At the r2SCAN+rVV10 level, Ba8Rh2Au in C2/m, monoclinic shows a states at Fermi level with spin-orbit coupling of 0.61 per eV per atom.

At the r2SCAN+rVV10 level, C6H4N2Se in P21/c, monoclinic shows an electron density of states mass of 4.0 m_e, an effective density of conduction states at 300 K of 2e+20 per cm³, a distance to the next conduction band of 0.00 eV, a hole mass of 7.0 m_e, a hole density of states mass of 9.1 m_e and an effective density of valence states at 300 K of 6.9e+20 per cm³.

At the r2SCAN+rVV10 level, K3LaY2Te6 in C2/m, monoclinic shows an energy above hull of 4 meV/atom, a cohesive energy of 4.25 eV/atom, a density of 4.60 g/cm³ and a formation energy with spin-orbit coupling of -1.680 eV/atom.

According to r2SCAN, HfTiSi in P4/nmm, tetragonal has a formation energy of -0.78 eV per atom.

At the HSE06 level, SrAg6O4 in Pnna, orthorhombic shows a calculated least direct gap of 2.01 eV and a calculated band gap with spin-orbit coupling of 1.95 eV.

At the r2SCAN+rVV10 level, Rb3P11 in Pbcn, orthorhombic shows a formation energy of -0.38 eV per atom.

At the r2SCAN+rVV10 level, Rb7K5O6 in Amm2, orthorhombic shows a hole mass (along c) of 5.4 m_e, a hole mass (along b) of 5.5 m_e and a hole mass (along a) of 15 m_e.

According to r2SCAN, Tl2Rh2NpS6 in C2/m, monoclinic has a nearest neighbours (Rh–S) of 2.41 Å, a nearest neighbours (Np–S) of 2.68 Å and a nearest neighbours (Tl–S) of 3.17 Å.